When one Ar atom in amorphous SiOCN with 11 at.% H (Si₄₀O₄₀N₁₈C₁₀H₁₄ model) (TS, one cell's bottleneck, 9 Si/6 N/3 O ring, center 1.59 Å from nearest pristine-glass atom, min. contact 2.31 Å (Ar–H)) is calculated with r2SCAN+rVV10 (remark: the glass is a bond-switching model), the harmonic vibrational frequency of the guest's highest mode with the glass atoms frozen is 230 cm⁻¹ and the 2nd highest harmonic frequency of the guest (host atoms fixed) is 160 cm⁻¹.
We ran r2SCAN+rVV10 on one N2 molecule in amorphous SiCN:H with a hydrogen content of 39 at.% (simulation cell Si₃₆N₂₂C₂₈H₅₄) (at one cell's bottleneck, in a ring of 13 Si, 10 C and 3 N atoms, centred 1.78 Å from the nearest atom of the undisturbed glass, closest contact N to H 2.28 Å, at the transition state) (remark: the glass is a bond-switching model) and found that its harmonic vibrational frequency of the guest's highest mode with the glass atoms frozen is 2490 cm⁻¹, its 2nd highest harmonic frequency of the guest (host atoms fixed) is 210 cm⁻¹, its 3rd highest harmonic normal-mode frequency of the gas species with the glass network fixed is 190 cm⁻¹, its guest harm. vib. freq. (4th highest, glass fixed) is 150 cm⁻¹ and its guest harm. vib. freq. (5th highest, glass fixed) is 130 cm⁻¹.
We ran r2SCAN+rVV10 on one NH3 molecule in SiO₂ (amorphous, low density) (site of lowest insertion energy in one supercell, nearest atom of the unperturbed glass 2.39 Å from its center, tightest contact N–Si 1.98 Å, thermal motion neglected) (remark: the glass is a bond-switching model) and found that its guest harm. vib. freq. (7th highest, glass fixed) is 770 cm⁻¹, its guest harm. vib. freq. (8th highest, glass fixed) is 750 cm⁻¹, its guest harm. vib. freq. (9th highest, glass fixed) is 420 cm⁻¹, its guest harm. vib. freq. (10th highest, glass fixed) is 220 cm⁻¹, its guest harm. vib. freq. (11th highest, glass fixed) is 210 cm⁻¹ and its guest harm. vib. freq. (12th highest, glass fixed) is 200 cm⁻¹.
When one H2 molecule in Al₂O₃ (amorphous) (at the transition state in the bottleneck of one simulation cell, within a ring of 5 Al and 5 O, centered 1.77 Å from the nearest atom of the unperturbed glass, shortest contact H···O 1.76 Å) is calculated with r2SCAN+rVV10 (remark: a learned potential made the glass), the harmonic vibrational frequency of the guest's highest mode with the glass atoms frozen is 4010 cm⁻¹, the 2nd highest harmonic frequency of the guest (host atoms fixed) is 1390 cm⁻¹, the 3rd highest harmonic normal-mode frequency of the gas species with the glass network fixed is 1210 cm⁻¹, the guest harm. vib. freq. (4th highest, glass fixed) is 900 cm⁻¹ and the guest harm. vib. freq. (5th highest, glass fixed) is 540 cm⁻¹.
When one CO2 molecule in amorphous SiO2 with one OH group to six Si (modelled as Si36O75H6) (at one cell's bottleneck, in a ring of 10 Si and 10 O atoms, centred 2.44 Å from the nearest atom of the undisturbed glass, closest contact C to O 2.59 Å, at the transition state) is calculated with r2SCAN+rVV10 (remark: the glass is a bond-switching model), the harmonic vibrational frequency of the guest's highest mode with the glass atoms frozen is 2430 cm⁻¹, the 2nd highest harmonic frequency of the guest (host atoms fixed) is 1360 cm⁻¹, the 3rd highest harmonic normal-mode frequency of the gas species with the glass network fixed is 630 cm⁻¹, the guest harm. vib. freq. (4th highest, glass fixed) is 620 cm⁻¹, the guest harm. vib. freq. (5th highest, glass fixed) is 230 cm⁻¹ and the guest harm. vib. freq. (6th highest, glass fixed) is 220 cm⁻¹.
When one H2O molecule in Si-rich hydrogenated amorphous silicon nitride (a-SiN:H, 13 at.% H, Si₅₂N₅₆H₁₆ supercell) (at one cell's bottleneck, in a ring of 8 Si and 6 N atoms, centred 1.73 Å from the nearest atom of the undisturbed glass, closest contact H to H 1.19 Å, at the transition state) is calculated with r2SCAN+rVV10 (remark: the glass is a bond-switching model; for the intact gas, which may also react with the glass), the harmonic vibrational frequency of the guest's highest mode with the glass atoms frozen is 2710 cm⁻¹, the 2nd highest harmonic frequency of the guest (host atoms fixed) is 2430 cm⁻¹, the 3rd highest harmonic normal-mode frequency of the gas species with the glass network fixed is 1500 cm⁻¹, the guest harm. vib. freq. (4th highest, glass fixed) is 1260 cm⁻¹, the guest harm. vib. freq. (5th highest, glass fixed) is 1140 cm⁻¹ and the guest harm. vib. freq. (6th highest, glass fixed) is 620 cm⁻¹.
When one N2 molecule in hydrogenated amorphous silicon nitride (SiN:H) with 20% H (modelled as Si44N62H26) (at one cell's bottleneck, in a ring of 8 Si and 8 N atoms, centred 1.37 Å from the nearest atom of the undisturbed glass, closest contact N to H 2.02 Å, at the transition state) is calculated with r2SCAN+rVV10 (remark: the glass is a bond-switching model; for the intact gas, which may also react with the glass), the harmonic vibrational frequency of the guest's highest mode with the glass atoms frozen is 2380 cm⁻¹, the 2nd highest harmonic frequency of the guest (host atoms fixed) is 390 cm⁻¹, the 3rd highest harmonic normal-mode frequency of the gas species with the glass network fixed is 360 cm⁻¹, the guest harm. vib. freq. (4th highest, glass fixed) is 290 cm⁻¹ and the guest harm. vib. freq. (5th highest, glass fixed) is 240 cm⁻¹.
When one Ar atom in H-free a-SiO_xC_y with 9 at.% C (cell composition Si₄₂C₁₀O₆₄) (transition state at the bottleneck of one cell, in a ring of 6 Si, 1 C and 5 O atoms, centered 1.79 Å from the nearest atom of the unperturbed glass, shortest contact Ar–O 2.44 Å) is calculated with r2SCAN+rVV10 (remark: the glass is a bond-switching model), the harmonic vibrational frequency of the guest's highest mode with the glass atoms frozen is 300 cm⁻¹ and the 2nd highest harmonic frequency of the guest (host atoms fixed) is 280 cm⁻¹.
We ran r2SCAN+rVV10 on one H2O molecule in hydrogenated amorphous silicon, with 10% H (modelled as H12Si108) (at one cell's bottleneck, centred 0.65 Å from the nearest atom of the undisturbed glass, closest contact H to H 1.57 Å, at the transition state) (remark: a learned potential made the glass; for the intact gas, which may also react with the glass; what the saddle joins is unconfirmed) and found that its guest harm. vib. freq. (7th highest, glass fixed) is 350 cm⁻¹ and its guest harm. vib. freq. (8th highest, glass fixed) is 260 cm⁻¹.
When one CH4 molecule in amorphous Si4O5N2 (at one cell's bottleneck, in a ring of 9 Si, 2 N and 7 O atoms, centred 1.94 Å from the nearest atom of the undisturbed glass, closest contact H to N 2.05 Å, at the transition state) is calculated with r2SCAN+rVV10 (remark: a learned potential made the glass), the guest harm. vib. freq. (13th highest, glass fixed) is 400 cm⁻¹ and the guest harm. vib. freq. (14th highest, glass fixed) is 330 cm⁻¹.
When one CO molecule in OSG (SiCOH) with two methyl groups per three Si atoms (modeled as Si₂₇C₁₈O₄₅H₅₄) (saddle point at a single cell's diffusion bottleneck, whose center is 1.38 Å from the closest atom of the guest-free glass, closest contact d(O–H) = 2.39 Å) is calculated with r2SCAN+rVV10 (remark: the glass is a bond-switching model; one of the path's saddles is unconfirmed, so the barrier may be too low), the harmonic vibrational frequency of the guest's highest mode with the glass atoms frozen is 2180 cm⁻¹, the 2nd highest harmonic frequency of the guest (host atoms fixed) is 160 cm⁻¹, the 3rd highest harmonic normal-mode frequency of the gas species with the glass network fixed is 140 cm⁻¹, the guest harm. vib. freq. (4th highest, glass fixed) is 140 cm⁻¹ and the guest harm. vib. freq. (5th highest, glass fixed) is 90 cm⁻¹.
We ran r2SCAN+rVV10 on one Xe atom in amorphous SiCN:H with a hydrogen content of 21 at.% (simulation cell Si₄₆N₃₂C₂₆H₂₈) (site of lowest insertion energy in one supercell, nearest atom of the unperturbed glass 2.35 Å from its center, tightest contact Xe–H 2.47 Å, thermal motion neglected) (remark: the glass is a bond-switching model; bonds of the glass change; counted from a lower form of the glass) and found that its harmonic vibrational frequency of the guest's highest mode with the glass atoms frozen is 90 cm⁻¹, its 2nd highest harmonic frequency of the guest (host atoms fixed) is 50 cm⁻¹ and its 3rd highest harmonic normal-mode frequency of the gas species with the glass network fixed is 40 cm⁻¹.
When one CH4 molecule in OSG network (SiCOH) of composition Si₂₂C₂₂O₃₃H₆₆ with as many CH3 groups as silicon atoms (at rest in the deepest energy well of a single cell, centered 2.07 Å from the closest atom of the undisturbed matrix, with a closest H–H contact of 2.50 Å) is calculated with r2SCAN+rVV10 (remark: the glass is a bond-switching model), the guest harm. vib. freq. (7th highest, glass fixed) is 1320 cm⁻¹, the guest harm. vib. freq. (8th highest, glass fixed) is 1310 cm⁻¹, the guest harm. vib. freq. (9th highest, glass fixed) is 1300 cm⁻¹, the guest harm. vib. freq. (10th highest, glass fixed) is 200 cm⁻¹, the guest harm. vib. freq. (11th highest, glass fixed) is 170 cm⁻¹ and the guest harm. vib. freq. (12th highest, glass fixed) is 120 cm⁻¹.
When one CO molecule in B- and P-doped silica glass with B:P:Si = 3:2:14 (simulated as Si₂₈B₆P₄O₇₅) (at the limiting constriction of one cell, ringed by 7 Si, 1 B, 2 P and 10 O atoms, centre 2.2 Å from the nearest atom of the unperturbed matrix, nearest contact C–O at 2.55 Å, in the transition state) is calculated with r2SCAN+rVV10 (remark: the glass is a bond-switching model), the harmonic vibrational frequency of the guest's highest mode with the glass atoms frozen is 2130 cm⁻¹, the 2nd highest harmonic frequency of the guest (host atoms fixed) is 320 cm⁻¹, the 3rd highest harmonic normal-mode frequency of the gas species with the glass network fixed is 250 cm⁻¹, the guest harm. vib. freq. (4th highest, glass fixed) is 230 cm⁻¹ and the guest harm. vib. freq. (5th highest, glass fixed) is 190 cm⁻¹.
We ran r2SCAN+rVV10 on one He atom in amorphous Si2N2O (at one cell's bottleneck, in a ring of 5 Si, 4 N and 1 O atoms, centred 2.1 Å from the nearest atom of the undisturbed glass, closest contact He to N 2.23 Å, at the transition state) (remark: a learned potential made the glass) and found that its harmonic vibrational frequency of the guest's highest mode with the glass atoms frozen is 670 cm⁻¹ and its 2nd highest harmonic frequency of the guest (host atoms fixed) is 470 cm⁻¹.
When one NH3 molecule in amorphous SiBCN with 8 at.% H (Si₂₈B₂₄N₅₄C₈H₁₀ model) (saddle point at a single cell's diffusion bottleneck, whose center is 1.35 Å from the closest atom of the guest-free glass, closest contact d(N–H) = 1.63 Å) is calculated with r2SCAN+rVV10 (remark: the glass is a bond-switching model; for the intact gas, which may also react with the glass; the gas only turns or shifts at the saddle; the barrier is only a lower bound for its path; a lower path may be missing), the guest harm. vib. freq. (7th highest, glass fixed) is 690 cm⁻¹, the guest harm. vib. freq. (8th highest, glass fixed) is 510 cm⁻¹, the guest harm. vib. freq. (9th highest, glass fixed) is 440 cm⁻¹, the guest harm. vib. freq. (10th highest, glass fixed) is 290 cm⁻¹ and the guest harm. vib. freq. (11th highest, glass fixed) is 190 cm⁻¹.
When one Xe atom in OSG network (SiCOH) of composition Si₃₀C₁₀O₅₅H₃₀ with a third as many CH3 groups as silicon atoms (site of lowest insertion energy in one supercell, nearest atom of the unperturbed glass 2.61 Å from its center, tightest contact Xe–H 2.98 Å, thermal motion neglected) is calculated with r2SCAN+rVV10 (remark: the glass is a bond-switching model), the harmonic vibrational frequency of the guest's highest mode with the glass atoms frozen is 50 cm⁻¹, the 2nd highest harmonic frequency of the guest (host atoms fixed) is 40 cm⁻¹ and the 3rd highest harmonic normal-mode frequency of the gas species with the glass network fixed is 30 cm⁻¹.
When one He atom in amorphous HfAl2O5 (at one cell's bottleneck, in a ring of 2 Al, 3 Hf and 5 O atoms, centred 1.63 Å from the nearest atom of the undisturbed glass, closest contact He to O 1.99 Å, at the transition state) is calculated with r2SCAN+rVV10 (remark: a learned potential made the glass), the harmonic vibrational frequency of the guest's highest mode with the glass atoms frozen is 850 cm⁻¹ and the 2nd highest harmonic frequency of the guest (host atoms fixed) is 510 cm⁻¹.
We ran r2SCAN+rVV10 on one H2O molecule in amorphous Al2SiO5 (at one cell's bottleneck, in a ring of 4 Al, 2 Si and 6 O atoms, centred 1.58 Å from the nearest atom of the undisturbed glass, closest contact H to O 1.35 Å, at the transition state) (remark: a learned potential made the glass; for the intact gas, which may also react with the glass; a lower path may be missing) and found that its harmonic vibrational frequency of the guest's highest mode with the glass atoms frozen is 3800 cm⁻¹, its 2nd highest harmonic frequency of the guest (host atoms fixed) is 2520 cm⁻¹, its 3rd highest harmonic normal-mode frequency of the gas species with the glass network fixed is 1480 cm⁻¹, its guest harm. vib. freq. (4th highest, glass fixed) is 1200 cm⁻¹, its guest harm. vib. freq. (5th highest, glass fixed) is 670 cm⁻¹ and its guest harm. vib. freq. (6th highest, glass fixed) is 570 cm⁻¹.
We ran r2SCAN+rVV10 on one NH3 molecule in amorphous silicon oxyfluoride (SiOF) whose F atomic fraction is 7% (represented by Si₃₆F₈O₆₈) (site of lowest insertion energy in one supercell, nearest atom of the unperturbed glass 2.38 Å from its center, tightest contact N–Si 1.99 Å, thermal motion neglected) (remark: the glass is a bond-switching model) and found that its harmonic vibrational frequency of the guest's highest mode with the glass atoms frozen is 3540 cm⁻¹, its 2nd highest harmonic frequency of the guest (host atoms fixed) is 3530 cm⁻¹, its 3rd highest harmonic normal-mode frequency of the gas species with the glass network fixed is 3420 cm⁻¹, its guest harm. vib. freq. (4th highest, glass fixed) is 1640 cm⁻¹, its guest harm. vib. freq. (5th highest, glass fixed) is 1620 cm⁻¹ and its guest harm. vib. freq. (6th highest, glass fixed) is 1300 cm⁻¹.
We ran r2SCAN+rVV10 on one NH3 molecule in Si₃₂C₁₆O₄₈H₃₂ model of organosilicate glass (SiCOH) in which one bridge in four is CH₂ (site of lowest insertion energy in one supercell, nearest atom of the unperturbed glass 2.43 Å from its center, tightest contact H–O 2.31 Å, thermal motion neglected) (remark: the glass is a bond-switching model) and found that its harmonic vibrational frequency of the guest's highest mode with the glass atoms frozen is 3550 cm⁻¹, its 2nd highest harmonic frequency of the guest (host atoms fixed) is 3540 cm⁻¹, its 3rd highest harmonic normal-mode frequency of the gas species with the glass network fixed is 3430 cm⁻¹, its guest harm. vib. freq. (4th highest, glass fixed) is 1650 cm⁻¹, its guest harm. vib. freq. (5th highest, glass fixed) is 1650 cm⁻¹ and its guest harm. vib. freq. (6th highest, glass fixed) is 1090 cm⁻¹.
When one He atom in ZrSiO₄ (amorphous) (site of lowest insertion energy in one supercell, nearest atom of the unperturbed glass 2.71 Å from its center, tightest contact He–O 2.72 Å, thermal motion neglected) is calculated with r2SCAN+rVV10 (remark: a learned potential made the glass), the harmonic vibrational frequency of the guest's highest mode with the glass atoms frozen is 230 cm⁻¹, the 2nd highest harmonic frequency of the guest (host atoms fixed) is 230 cm⁻¹ and the 3rd highest harmonic normal-mode frequency of the gas species with the glass network fixed is 160 cm⁻¹.
We ran r2SCAN+rVV10 on one CH4 molecule in Si₃₂P₄O₇₄ supercell representing PSG with Si/P = 8 (site of lowest insertion energy in one supercell, nearest atom of the unperturbed glass 3.07 Å from its center, tightest contact H–O 2.73 Å, thermal motion neglected) (remark: the glass is a bond-switching model) and found that its harmonic vibrational frequency of the guest's highest mode with the glass atoms frozen is 3140 cm⁻¹, its 2nd highest harmonic frequency of the guest (host atoms fixed) is 3130 cm⁻¹, its 3rd highest harmonic normal-mode frequency of the gas species with the glass network fixed is 3130 cm⁻¹, its guest harm. vib. freq. (4th highest, glass fixed) is 3010 cm⁻¹, its guest harm. vib. freq. (5th highest, glass fixed) is 1540 cm⁻¹ and its guest harm. vib. freq. (6th highest, glass fixed) is 1540 cm⁻¹.
We ran r2SCAN+rVV10 on one Ar atom in GeS₂ (amorphous) (site of lowest insertion energy in one supercell, nearest atom of the unperturbed glass 3.77 Å from its center, tightest contact Ar–S 3.76 Å, thermal motion neglected) (remark: a learned potential made the glass) and found that its harmonic vibrational frequency of the guest's highest mode with the glass atoms frozen is 40 cm⁻¹, its 2nd highest harmonic frequency of the guest (host atoms fixed) is 40 cm⁻¹ and its 3rd highest harmonic normal-mode frequency of the gas species with the glass network fixed is 30 cm⁻¹.
When one CH4 molecule in hydrogen-containing amorphous carbon (36 at.% H, cell formula C₉₆H₅₄) (at rest in the deepest energy well of a single cell, centered 2.79 Å from the closest atom of the undisturbed matrix, with a closest H–H contact of 2.20 Å) is calculated with r2SCAN+rVV10 (remark: the glass is a bond-switching model), the harmonic vibrational frequency of the guest's highest mode with the glass atoms frozen is 3120 cm⁻¹, the 2nd highest harmonic frequency of the guest (host atoms fixed) is 3110 cm⁻¹, the 3rd highest harmonic normal-mode frequency of the gas species with the glass network fixed is 3110 cm⁻¹, the guest harm. vib. freq. (4th highest, glass fixed) is 2990 cm⁻¹, the guest harm. vib. freq. (5th highest, glass fixed) is 1540 cm⁻¹ and the guest harm. vib. freq. (6th highest, glass fixed) is 1530 cm⁻¹.
When one Ar atom in a-SiC:H with 42 at.% H (modeled as Si₄₀C₄₄H₆₀) (one cell's permeation bottleneck, transition state, inside a 12 Si/12 C ring, center 1.4 Å from the nearest original glass atom position, tightest contact 2.23 Å from Ar to H) is calculated with r2SCAN+rVV10 (remark: the glass is a bond-switching model), the harmonic vibrational frequency of the guest's highest mode with the glass atoms frozen is 260 cm⁻¹ and the 2nd highest harmonic frequency of the guest (host atoms fixed) is 200 cm⁻¹.